When CsAcTeSe [R3m, no. 160] (-1% uniaxial deformation along [112̄0]) is calculated with r²SCAN, the mean transverse normal strain is 0.271 %. When NiAs-type IrSb (+3.6% uniaxial deformation along [11̄00]) is calculated with PBEsol, the mean transverse normal strain is -1.331 %.